Computed values

compound  space group  system  expt.  method  remark  result
ScHfRuCo  F-43m  (110) surface plane, thickness t = 6.7 Å  -  r2SCAN+rVV10  -  work function φ 4.33 eV
Au3TaSe2S2  Cmm2  -  -  rSCAN  doubtful: it includes the strain energy of another functional's geometry  E$_{mix}$ (ref. Au$_{3}$TaSe$_{4}$ and Au$_{3}$TaS$_{4}$, both P-43m) -4.678 meV/atom
In4NP2As  Amm2  neutral As vacancy, 32-atom cell, from the pure elements  -  PBEsol+D3(BJ)  doubtful: it includes the strain energy of another functional's geometry  ΔE$_{f}$ 1.11 eV
ScPdP  P-62m  (10-10) surface plane, thickness t = 5.7 Å  -  HISS  -  work function φ 3.12 eV
Pb4Cd2S3Se3  C2/m  (010) surface, 6.2 Å film  -  HSE06  doubtful: the k-points may have missed a band edge, or a crossing of bands  IP 4.57 eV
SrCoSeO$_{6}$  P312  neutral $\mathrm{Co_{i}}$, relative to the pure elements, supercell of 27 atoms  -  r²SCAN  doubtful: the reference from which the result counts may be unsound  ΔE$_{f}$ -3.36 eV
Sr2IrNiO6  I4/m  (100) surface, 5.5 Å film  -  MACE-MPA-0 (machine-learned potential)  -  surface energy per unit area 1.05 J m⁻²
AlB2-type VB2  P6/mmm  -  a = 2.998, c = 3.056 Å (C32, V-rich)  r²SCAN  -  unit-cell edge length a 2.986 Å; unit cell dimension c 3.012 Å